Relaxed structures from a DFT study of these cases:
- C on O's site with added H near the interface of amorphous HfO2 on amorphous In3GaZn2O8
- C on O's site near the interface of amorphous HfO2 on amorphous In3GaZn2O8

They can include metastable forms and reference structures, such as a clean host or a free molecule. Learned potentials proposed many of the starting structures, and made any amorphous part.

A periodic cell (CGa10HHf40In30O159Zn20, charge +3), relaxed in r2SCAN:
261
Lattice="11 0 0 0 11 0 0 0 26.6804" pbc="T T T"
O 4.351 5.737 0.346
In 1.718 9.259 0.29
O 5.068 10.992 0.521
Ga 0.825 4.08 0.742
O 3.468 8.259 0.743
In 9.616 1.829 0.946
O 10.5 5.39 0.906
Zn 5.041 1.864 1.073
O 0.401 7.779 1.132
O 6.981 5.293 1.423
Zn 6.898 7.389 1.432
O 7.426 9.648 1.484
O 8.848 7.338 1.589
In 9.621 9.387 1.801
O 0.554 2.616 1.902
O 0.706 10.197 1.941
In 1.851 0.954 2.036
O 1.925 5.03 2.009
In 4.842 9.504 1.98
In 3.645 6.496 2.118
Zn 7.214 0.408 2.269
In 8.865 5.262 2.318
O 3.545 2.164 2.408
Ga 0.726 6.452 2.41
O 9.234 0.405 2.473
O 6.38 2.256 2.512
Zn 5.895 4.112 2.451
O 9.116 3.199 2.743
O 5.377 7.605 2.768
O 3.128 10.413 2.98
Zn 3.004 3.787 3.316
O 2.112 7.312 3.326
O 4.572 5.014 3.485
O 5.794 10.694 3.551
O 10.51 5.882 3.667
Zn 4.287 0.893 3.793
In 1.565 9.227 3.758
Zn 7.736 2.417 3.924
In 10.96 3.438 3.94
O 10.279 9.084 3.909
O 0.702 1.309 4.213
O 7.889 5.646 4.216
In 9.977 0.138 4.494
In 5.759 6.587 4.642
In 9.234 7.376 4.656
O 8.028 0.682 4.92
O 1.837 3.844 4.859
O 7.273 8.084 4.94
In 6.644 9.946 5.327
O 3.564 1.411 5.454
O 7.033 3.096 5.624
O 9.774 3.681 5.627
Ga 8.065 4.655 5.814
O 3.865 6.906 5.768
O 1.872 9.194 5.831
In 1.58 1.409 6.145
In 2.595 5.273 6.191
O 6.289 5.474 6.308
O 4.76 9.726 6.407
O 10.742 0.116 6.494
O 9.876 7.971 6.545
Ga 3.394 8.459 6.612
Zn 5.46 3.58 6.797
Ga 4.273 0.461 6.871
In 7.649 1.465 6.884
Zn 0.285 9.224 6.94
O 7.489 10.403 7.207
O 5.6 1.585 7.433
O 8.766 5.337 7.444
O 0.989 5.589 7.437
O 3.77 4.172 7.459
In 10.55 4.04 7.623
O 2.715 0.439 7.833
O 0.851 2.363 7.905
Ga 9.098 7.092 7.909
O 9.075 2.347 8.052
Zn 6.378 6.096 8.07
O 2.939 8.132 8.439
In 10.376 0.656 8.509
O 6.32 4.12 8.732
O 7.498 7.609 8.736
O 0.475 9.771 8.873
Zn 1.348 6.695 8.981
In 6.987 9.694 9.047
Zn 2.18 2.079 9.291
O 10.334 7.025 9.276
Zn 5.468 1.373 9.432
In 2.587 10.002 9.403
In 4.328 4.485 9.476
In 8.013 3.439 9.645
O 4.958 10.435 9.573
O 5.281 6.462 9.673
O 9.015 10.048 9.72
O 10.005 4.254 9.82
O 7.312 1.397 9.879
O 4.019 2.493 9.888
O 2.661 5.645 10.174
Ga 10.477 8.79 10.255
O 10.463 1.284 10.482
In 3.682 7.411 10.592
O 2.277 0.579 10.69
Ga 9.741 5.928 10.793
O 1.21 7.861 10.754
In 6.9 7.088 10.964
O 7.928 5.29 11.137
In 8.655 0.533 11.212
O 1.724 3.09 11.152
O 6.516 9.137 11.18
O 9.092 7.677 11.32
O 3.371 9.219 11.521
Ga 4.971 10.199 11.541
In 10.727 3.103 11.577
Zn 0.78 0.384 11.85
In 3.538 2.006 11.928
O 8.601 2.674 11.852
In 2.162 4.886 12.099
O 10.769 9.704 12.062
H 7.275 9.789 12.144
O 5.335 0.915 12.207
O 4.117 4.093 12.195
O 10.794 5.244 12.214
O 5.036 6.908 12.364
In 1.379 8.387 12.764
O 7.866 10.374 12.805
C 8.035 3.048 12.976
O 10.748 1.484 13.118
Zn 7.528 4.95 13.119
Ga 5.164 5.208 13.226
In 9.172 8.642 13.163
O 2.526 0.976 13.506
O 2.163 6.482 13.471
O 7.447 2.145 13.597
O 5.142 9.909 13.636
O 7.558 7.46 13.785
Zn 5.698 8.065 13.835
O 1.219 3.887 13.909
O 10.722 7.583 13.982
Hf 6.278 0.525 14.222
Hf 0.165 5.646 14.308
Zn 3.338 10.396 14.327
Zn 9.767 0.7 14.748
Hf 1.162 2.013 14.659
O 2.25 8.778 14.675
O 4.229 5.276 14.955
O 5.035 1.976 15.085
O 9.366 5.265 15.15
O 8.054 0.234 15.32
Hf 3.07 6.986 15.38
O 0.471 10.963 15.391
O 10.344 2.451 15.544
Zn 7.915 6.639 15.474
O 4.866 7.962 15.615
Hf 5.567 3.904 15.818
O 1.328 5.99 15.978
O 2.395 2.369 16.224
O 5.821 10.837 16.194
O 7.34 2.747 16.324
O 3.079 10.704 16.286
O 6.711 5.417 16.429
Hf 9.133 3.699 16.513
Hf 1.329 9.752 16.679
Hf 4.26 1.183 16.896
O 7.621 7.922 16.947
Hf 5.757 8.938 17.162
Hf 7.698 0.843 17.257
O 2.525 7.849 17.317
O 10.745 8.196 17.343
O 4.555 3.449 17.385
O 0.086 4.174 17.548
O 9.431 10.698 17.652
Hf 1.946 3.33 17.906
Hf 0.849 6.554 17.915
O 8.675 4.819 18.109
O 9.167 2.138 18.159
O 5.899 1.283 18.326
Hf 9.002 8.79 18.314
Hf 7.017 6.038 18.378
O 5.311 7.416 18.431
O 4.471 9.918 18.495
O 7.177 10.002 18.461
O 1.233 10.69 18.453
O 3.298 1.877 18.678
O 2.214 5.143 18.803
O 0.812 2.168 19.087
Hf 10.428 0.583 19.223
Hf 10.044 3.728 19.431
O 5.97 4.791 19.353
Hf 5.194 2.991 19.504
O 10.689 5.892 19.548
O 8.304 7.221 19.486
Hf 3.645 8.172 19.452
O 1.507 7.678 19.707
O 10.018 9.458 19.944
Hf 5.878 10.724 20.027
Hf 2.454 0.685 20.122
O 6.791 2.421 20.519
O 4.476 1.038 20.728
O 9.773 1.976 20.662
O 8.645 4.535 20.652
O 3.617 6.587 20.718
O 2.667 9.717 20.729
Hf 1.526 5.739 20.755
O 5.041 9.055 20.9
O 0.57 0.193 20.994
O 0.443 3.989 21.05
O 4.244 3.699 21.167
Hf 9.273 6.358 21.158
Hf 0.662 9.081 21.214
O 7.335 10.631 21.335
O 2.245 1.926 21.731
O 0.106 6.984 21.886
Hf 7.498 3.477 21.994
Hf 0.24 2.125 22.116
O 8.019 7.618 22.099
Hf 4.406 5.498 22.282
O 6.412 5.193 22.391
O 2.251 5.623 22.61
Hf 3.881 9.135 22.63
Hf 4.122 2.15 22.679
Hf 8.182 9.534 22.674
O 1.943 8.572 22.825
O 10.203 9.403 22.779
O 8.864 5.35 23.046
O 4.179 0.033 23.12
O 6.184 2.354 23.234
O 8.925 2.596 23.246
O 4.794 7.378 23.286
O 0.571 0.672 23.724
O 4.035 4.042 23.656
O 0.44 3.251 23.814
Hf 7.26 6.585 23.818
Hf 1.349 6.888 23.887
O 8.605 10.919 24.246
O 7.257 8.645 24.271
Hf 9.729 4.205 24.542
O 3.193 1.823 24.565
Hf 7.513 1.696 24.674
Hf 10.49 10.242 24.707
O 6.12 0.189 24.924
O 10.923 5.907 24.911
O 3.731 9.194 24.863
O 5.747 5.795 24.998
O 2.796 6.313 25.093
Hf 4.113 0.115 25.28
Hf 1.166 1.885 25.279
O 0.578 8.503 25.252
O 8.026 3.515 25.445
O 8.409 6.251 25.481
Hf 3.851 4.313 25.626
Hf 4.489 7.383 25.617
Hf 7.269 9.893 26.092
O 10.838 0.548 26.209
O 10.583 3.115 26.187
O 9.276 9.144 26.217
O 2.156 3.504 26.286
Zn 6.75 4.67 26.303
O 5.287 3.136 26.351
Hf 10.021 7.113 26.365
O 2.378 0.309 26.526
O 7.919 0.967 26.635
O 6.039 8.288 26.573

A periodic cell (CGa10HHf40In30O159Zn20, charge +3), relaxed in r2SCAN:
261
Lattice="11 0 0 0 11 0 0 0 26.6804" pbc="T T T"
O 4.379 5.742 0.333
In 1.727 9.252 0.275
O 5.083 10.989 0.501
Ga 0.832 4.081 0.727
O 3.484 8.265 0.726
In 9.623 1.83 0.936
O 10.501 5.386 0.886
Zn 5.067 1.856 1.072
O 0.416 7.776 1.12
O 7.006 5.299 1.409
Zn 6.911 7.387 1.413
O 7.421 9.663 1.479
O 8.861 7.349 1.576
In 9.626 9.396 1.785
O 0.588 2.61 1.896
O 0.711 10.2 1.918
In 1.875 0.947 2.004
O 1.946 5.058 1.951
In 4.855 9.517 1.97
In 3.655 6.512 2.096
Zn 7.223 0.405 2.306
In 8.887 5.263 2.31
O 3.574 2.145 2.414
Zn 5.909 4.121 2.431
Ga 0.744 6.454 2.403
O 9.246 0.408 2.461
O 6.427 2.273 2.467
O 9.152 3.201 2.724
O 5.389 7.617 2.741
O 3.128 10.406 2.965
Zn 3.023 3.797 3.251
O 2.124 7.32 3.324
O 4.589 5.029 3.456
O 10.517 5.907 3.647
O 5.775 10.711 3.555
In 1.553 9.234 3.739
Zn 4.24 0.871 3.843
Zn 7.757 2.453 3.894
In 10.99 3.398 3.939
O 10.283 9.095 3.894
O 7.908 5.652 4.199
O 0.707 1.284 4.253
In 9.964 0.137 4.493
In 5.765 6.613 4.608
In 9.239 7.386 4.623
O 1.846 3.937 4.749
O 8.011 0.695 4.873
O 7.285 8.109 4.89
In 6.636 9.953 5.324
O 3.53 1.352 5.517
O 7.029 3.123 5.584
O 9.779 3.679 5.6
O 3.86 6.957 5.727
Ga 8.079 4.668 5.802
O 1.851 9.293 5.821
In 2.585 5.314 6.107
In 1.554 1.188 6.213
O 6.314 5.519 6.265
O 4.776 9.727 6.427
O 10.654 0.081 6.525
O 9.898 7.913 6.524
Ga 3.371 8.499 6.59
Zn 5.458 3.606 6.744
In 7.645 1.481 6.825
Ga 4.298 0.453 6.95
Zn 0.252 9.213 6.955
O 7.51 10.421 7.188
O 5.619 1.619 7.43
O 3.759 4.2 7.365
O 1.001 5.555 7.405
O 8.783 5.263 7.475
In 10.598 3.986 7.584
O 2.733 0.357 7.899
O 0.833 2.278 7.92
Ga 9.133 7.028 7.892
O 9.052 2.357 8.01
Zn 6.29 6.164 8.014
O 2.88 8.123 8.379
In 10.266 0.655 8.571
O 6.265 4.189 8.645
O 7.526 7.576 8.676
Zn 1.393 6.7 8.923
O 0.423 9.794 8.886
In 6.998 9.642 9.012
O 10.401 7.045 9.243
Zn 2.153 2.036 9.316
Zn 5.529 1.448 9.443
In 4.277 4.492 9.379
In 8.019 3.6 9.508
In 2.554 9.925 9.479
O 5.087 10.516 9.544
O 5.223 6.499 9.63
O 8.958 10.151 9.747
O 10.037 4.257 9.815
O 3.993 2.504 9.867
O 7.297 1.726 10.05
O 2.638 5.604 10.168
Ga 10.441 8.821 10.238
O 10.305 1.347 10.542
O 2.238 0.553 10.704
In 3.643 7.365 10.68
O 1.331 7.932 10.734
Ga 9.792 5.942 10.753
In 6.877 7.077 10.895
O 7.941 5.305 11.042
O 6.622 9.096 11.128
O 1.681 3.023 11.196
O 9.118 7.671 11.237
In 8.465 0.563 11.326
O 3.501 9.251 11.458
Ga 5.134 10.159 11.507
In 10.674 3.122 11.61
Zn 0.664 0.382 11.737
In 3.572 1.934 11.905
O 10.755 9.676 12.01
In 2.143 4.827 12.095
O 5.393 0.871 12.212
O 10.887 5.326 12.161
O 4.064 4.009 12.275
O 5.015 6.829 12.357
O 8.819 3.441 12.685
C 8.183 2.304 12.79
In 1.277 8.355 12.779
Zn 7.521 4.933 13.006
O 10.798 1.438 13.144
In 9.025 8.641 13.062
Ga 5.173 5.128 13.201
O 8.115 10.508 13.154
O 2.15 6.45 13.465
O 2.631 0.961 13.554
O 7.261 2.301 13.645
O 5.206 9.852 13.628
O 7.529 7.303 13.698
Zn 5.709 8.008 13.794
O 1.082 3.82 13.946
O 10.609 7.582 13.944
Hf 6.346 0.455 14.24
Hf 0.156 5.655 14.277
Zn 3.406 10.317 14.294
Zn 9.675 0.43 14.444
Hf 1.204 1.9 14.599
O 2.233 8.755 14.642
O 4.274 5.266 14.945
O 5.06 1.956 15.129
O 9.375 5.223 15.13
Zn 7.932 6.648 15.436
Hf 3.073 6.966 15.353
O 0.406 10.941 15.384
O 8.063 0.37 15.464
O 4.865 7.94 15.595
O 10.304 2.312 15.694
Hf 5.565 3.863 15.825
O 1.319 5.994 15.952
O 2.357 2.327 16.224
O 5.788 10.79 16.185
O 3.054 10.678 16.253
O 7.303 2.771 16.439
O 6.817 5.352 16.411
H 10.393 1.714 16.452
Hf 9.027 3.802 16.563
Hf 1.317 9.732 16.669
Hf 4.241 1.151 16.878
O 7.621 7.916 16.92
Hf 5.751 8.932 17.137
Hf 7.701 0.871 17.336
O 2.515 7.842 17.294
O 10.736 8.184 17.342
O 4.507 3.461 17.38
O 0.086 4.18 17.537
O 9.44 10.704 17.71
Hf 1.964 3.323 17.889
Hf 0.851 6.537 17.899
O 9.202 2.155 18.16
O 8.688 4.839 18.162
O 5.859 1.258 18.329
Hf 8.999 8.784 18.317
Hf 6.988 6.058 18.36
O 5.304 7.392 18.409
O 1.237 10.673 18.446
O 4.46 9.894 18.483
O 7.169 9.979 18.462
O 3.294 1.866 18.675
O 2.222 5.146 18.785
O 0.815 2.157 19.067
Hf 10.446 0.559 19.267
O 5.98 4.774 19.321
Hf 10.091 3.719 19.441
Hf 3.64 8.158 19.44
Hf 5.188 2.978 19.491
O 10.704 5.883 19.549
O 8.293 7.208 19.473
O 1.517 7.669 19.697
O 10.024 9.425 19.959
Hf 5.872 10.697 20.021
Hf 2.47 0.671 20.12
O 6.804 2.419 20.488
O 4.484 1.028 20.723
O 9.795 1.965 20.675
O 8.687 4.513 20.667
Hf 1.546 5.734 20.747
O 3.628 6.572 20.708
O 2.679 9.701 20.724
O 5.048 9.031 20.888
O 0.59 0.172 21.004
O 0.484 3.973 21.042
O 4.258 3.691 21.16
Hf 9.282 6.353 21.15
Hf 0.675 9.058 21.217
O 7.343 10.627 21.316
O 2.258 1.914 21.724
O 0.119 6.973 21.881
Hf 7.503 3.467 21.975
Hf 0.261 2.119 22.127
O 8.027 7.617 22.082
Hf 4.421 5.491 22.281
O 6.428 5.19 22.37
O 2.265 5.617 22.605
Hf 3.892 9.126 22.623
Hf 4.135 2.142 22.672
Hf 8.197 9.532 22.659
O 1.956 8.559 22.822
O 10.218 9.393 22.778
O 8.882 5.363 23.043
O 4.194 0.024 23.107
O 6.194 2.347 23.216
O 8.934 2.601 23.236
O 4.808 7.373 23.276
O 0.584 0.669 23.72
O 4.049 4.034 23.651
O 0.452 3.251 23.812
Hf 7.275 6.588 23.807
Hf 1.361 6.877 23.885
O 8.62 10.924 24.222
O 7.273 8.649 24.255
Hf 9.735 4.208 24.535
O 3.203 1.813 24.551
Hf 7.528 1.695 24.659
Hf 10.496 10.239 24.702
O 6.132 0.19 24.905
O 10.937 5.901 24.909
O 3.743 9.189 24.85
O 5.761 5.789 24.978
O 2.811 6.308 25.089
O 0.586 8.499 25.242
Hf 4.127 0.11 25.267
Hf 1.179 1.88 25.277
O 8.034 3.516 25.434
O 8.419 6.254 25.471
Hf 3.862 4.313 25.621
Hf 4.508 7.382 25.605
Hf 7.276 9.903 26.086
O 10.852 0.545 26.202
O 10.594 3.111 26.181
O 9.283 9.15 26.208
O 5.294 3.136 26.348
O 2.17 3.496 26.277
Zn 6.76 4.67 26.293
Hf 10.031 7.113 26.359
O 2.393 0.306 26.515
O 7.94 0.964 26.607
O 6.059 8.286 26.553

A periodic cell (CGa10HHf40In30O159Zn20, charge +4, net moment 1 μB), relaxed in r2SCAN:
261
Lattice="11 0 0 0 11 0 0 0 26.6804" pbc="T T T"
O 4.372 5.733 0.338
In 1.725 9.25 0.283
O 5.077 10.992 0.511
Ga 0.832 4.078 0.732
O 3.479 8.256 0.731
In 9.626 1.829 0.934
O 10.501 5.381 0.889
Zn 5.035 1.864 1.063
O 0.418 7.767 1.126
O 6.991 5.301 1.407
Zn 6.908 7.391 1.419
O 7.427 9.644 1.473
O 8.861 7.341 1.583
In 9.623 9.392 1.785
O 0.568 2.612 1.897
O 0.706 10.192 1.926
In 1.854 0.947 2.019
O 1.936 5.042 1.978
In 4.84 9.51 1.967
In 3.644 6.503 2.1
Zn 7.212 0.417 2.229
In 8.873 5.259 2.3
O 3.548 2.157 2.4
Zn 5.889 4.122 2.42
Ga 0.735 6.447 2.41
O 9.237 0.405 2.452
O 6.393 2.27 2.465
O 9.129 3.199 2.719
O 5.38 7.614 2.747
O 3.123 10.407 2.97
Zn 3.003 3.791 3.28
O 2.117 7.307 3.336
O 4.571 5.021 3.464
O 5.781 10.714 3.524
O 10.512 5.879 3.655
In 1.555 9.225 3.742
Zn 4.261 0.89 3.797
Zn 7.734 2.43 3.875
In 10.961 3.421 3.928
O 10.278 9.088 3.895
O 0.697 1.297 4.224
O 7.896 5.654 4.194
In 9.964 0.138 4.476
In 5.752 6.6 4.604
In 9.229 7.381 4.618
O 1.826 3.881 4.802
O 8.013 0.692 4.866
O 7.271 8.088 4.93
In 6.63 9.952 5.28
O 3.541 1.399 5.462
O 6.997 3.111 5.564
O 9.747 3.655 5.603
Ga 8.051 4.655 5.783
O 3.859 6.93 5.76
O 1.856 9.25 5.823
In 2.568 5.299 6.126
In 1.553 1.309 6.166
O 6.279 5.481 6.255
O 4.767 9.732 6.42
O 10.681 0.105 6.501
O 9.887 7.939 6.518
Ga 3.375 8.485 6.59
Zn 5.424 3.594 6.734
In 7.633 1.492 6.802
Ga 4.28 0.472 6.877
Zn 0.257 9.23 6.934
O 7.476 10.434 7.152
O 5.602 1.612 7.429
O 3.731 4.177 7.393
O 8.752 5.288 7.446
O 0.97 5.562 7.406
In 10.543 4.004 7.58
O 2.721 0.431 7.842
O 0.796 2.312 7.912
Ga 9.097 7.051 7.863
O 9.008 2.35 8.037
Zn 6.268 6.138 7.992
O 2.896 8.141 8.408
In 10.28 0.652 8.527
O 7.476 7.59 8.641
O 6.248 4.178 8.665
Zn 1.347 6.697 8.919
In 6.925 9.653 8.939
O 0.456 9.799 8.876
O 10.341 7.04 9.238
Zn 2.134 2.088 9.284
Zn 5.452 1.425 9.417
In 4.272 4.488 9.405
In 2.598 10.003 9.408
In 7.972 3.559 9.552
O 5.208 6.513 9.613
O 8.953 10.084 9.624
O 4.99 10.489 9.553
O 9.98 4.257 9.818
O 3.959 2.505 9.885
O 7.218 1.677 10.069
O 2.624 5.617 10.151
Ga 10.457 8.809 10.207
O 10.229 1.304 10.523
In 3.606 7.411 10.587
O 2.216 0.579 10.671
Ga 9.747 5.955 10.75
O 1.26 7.863 10.735
In 6.879 7.151 10.805
O 7.908 5.349 11.033
O 6.63 9.184 11.108
In 8.406 0.452 11.171
O 1.617 3.049 11.165
O 9.087 7.7 11.257
O 3.446 9.248 11.492
Ga 5.091 10.173 11.536
In 10.591 3.098 11.577
Zn 0.663 0.385 11.716
In 3.487 1.942 11.917
O 10.753 9.689 11.979
In 2.083 4.847 12.054
O 5.331 0.907 12.233
O 4.054 4.046 12.186
O 10.736 5.247 12.214
O 5.068 6.899 12.33
O 8.532 2.7 12.359
In 1.317 8.396 12.752
Zn 7.647 5.333 13.046
O 10.859 1.5 13.078
C 7.764 3.344 13.15
In 9.054 8.735 13.058
O 8.129 10.673 13.058
Ga 5.03 5.216 13.158
O 2.161 6.477 13.424
O 2.524 0.971 13.566
O 5.22 9.884 13.635
O 7.584 7.263 13.716
O 6.912 2.705 13.836
Zn 5.737 8.038 13.816
O 1.207 3.922 13.942
O 10.618 7.615 13.909
Hf 6.281 0.553 14.234
Zn 9.477 0.908 14.258
Hf 0.155 5.708 14.289
Zn 3.377 10.37 14.284
O 2.243 8.764 14.641
Hf 1.144 2.067 14.652
O 4.28 5.245 14.905
O 4.973 1.904 15.168
O 9.417 5.268 15.195
Hf 3.085 6.973 15.33
O 8.024 0.478 15.381
O 10.283 2.394 15.464
Zn 8.002 6.638 15.523
O 0.286 10.859 15.541
O 4.879 7.937 15.59
Hf 5.616 3.824 15.824
O 1.336 6.019 15.948
H 10.562 0.05 16.178
O 3.064 10.66 16.248
O 5.825 10.784 16.183
O 2.35 2.303 16.258
O 6.709 5.424 16.386
O 7.34 2.801 16.483
Hf 9.188 3.685 16.538
Hf 1.441 9.623 16.788
Hf 4.254 1.109 16.932
O 7.657 7.951 16.904
Hf 5.779 8.926 17.144
Hf 7.719 0.877 17.317
O 2.547 7.841 17.282
O 4.542 3.424 17.375
O 10.775 8.169 17.37
O 0.126 4.139 17.539
O 9.475 10.706 17.643
Hf 1.997 3.293 17.929
Hf 0.861 6.499 17.919
O 8.716 4.836 18.1
O 9.223 2.135 18.179
O 5.9 1.25 18.344
Hf 7.033 6.015 18.349
Hf 9.023 8.784 18.322
O 5.341 7.406 18.424
O 4.479 9.911 18.474
O 7.206 9.988 18.464
O 1.279 10.63 18.481
O 3.325 1.85 18.707
O 2.242 5.136 18.789
O 0.849 2.125 19.097
Hf 10.456 0.569 19.262
O 5.996 4.77 19.323
Hf 10.079 3.717 19.449
Hf 5.218 2.976 19.507
O 10.715 5.868 19.543
O 8.322 7.21 19.462
Hf 3.7 8.149 19.482
O 1.547 7.658 19.689
O 10.037 9.456 19.946
Hf 5.901 10.707 20.032
Hf 2.487 0.668 20.159
O 6.824 2.413 20.505
O 8.669 4.521 20.643
O 4.507 1.019 20.745
O 9.8 1.962 20.676
O 3.648 6.556 20.717
O 2.697 9.694 20.746
Hf 1.558 5.728 20.758
O 5.066 9.033 20.895
O 0.598 0.172 21.012
O 0.483 3.971 21.041
O 4.274 3.686 21.167
Hf 9.287 6.35 21.153
Hf 0.688 9.058 21.219
O 7.363 10.628 21.326
O 2.269 1.916 21.746
O 0.128 6.973 21.866
Hf 7.522 3.466 21.992
Hf 0.265 2.114 22.137
O 8.036 7.611 22.083
Hf 4.433 5.484 22.299
O 6.437 5.184 22.38
O 2.27 5.614 22.611
Hf 3.894 9.127 22.643
Hf 4.15 2.14 22.688
Hf 8.207 9.525 22.666
O 1.958 8.557 22.828
O 10.227 9.387 22.775
O 8.888 5.343 23.031
O 4.196 0.023 23.12
O 6.209 2.346 23.225
O 8.95 2.59 23.243
O 4.812 7.37 23.281
O 0.591 0.664 23.725
O 4.053 4.028 23.658
O 0.464 3.249 23.816
Hf 7.281 6.578 23.811
Hf 1.366 6.875 23.893
O 8.625 10.912 24.233
O 7.28 8.636 24.258
Hf 9.744 4.201 24.542
O 3.214 1.814 24.568
Hf 7.532 1.685 24.669
Hf 10.506 10.233 24.705
O 6.136 0.18 24.913
O 10.94 5.898 24.909
O 3.742 9.183 24.856
O 5.764 5.787 24.982
O 2.812 6.299 25.092
O 0.592 8.492 25.247
Hf 4.128 0.105 25.28
Hf 1.185 1.875 25.284
O 8.041 3.506 25.439
O 8.429 6.238 25.467
Hf 3.86 4.304 25.628
Hf 4.508 7.373 25.61
Hf 7.283 9.884 26.08
O 10.851 0.54 26.205
O 10.598 3.106 26.179
O 9.289 9.138 26.208
O 5.301 3.134 26.343
O 2.17 3.49 26.289
Zn 6.763 4.662 26.292
Hf 10.036 7.106 26.362
O 2.389 0.299 26.519
O 7.933 0.956 26.625
O 6.055 8.282 26.553
